DFT results

SiC [P63mc], N on the Si sublattice at the C-terminated core of the Frank partial dislocation of vacancy character, 4H polytype, b = 1/4[0001], line direction ⟨11-20⟩, fault plane (0001), lowest-energy core found, one defect every 12.3 Å along the line
functional: dielectric-dependent r2SCAN hybrid on r2SCAN geometries
remark: the same calculation in r2SCAN missed its lab check in Si; the clean core has a lower form, which was corrected for
binding energy to the dislocation in charge state +1 (positive = attractive): 3.96 eV